Calculated properties

* gaseous InMe(dmae), name: (2-dimethylaminoethoxo)(methyl)indium: ωB97M-V//ωB97X-D3(BJ) In 5s AO contribution to the excess-electron MO (optimized anion) 33 %, In 5p AO contribution to the excess-electron MO (optimized anion) 31 %, C 2p AO contribution to the excess-electron MO (optimized anion) 21 %, O 2p AO contribution to the excess-electron MO (optimized anion) 4 %, weight of the relaxed anion's excess-electron orbital outside the span of the occupied free-atom shells 4 %, root-mean-square orbital radius r$_{rms}$ of the excess electron (relaxed anion) 2.2 Å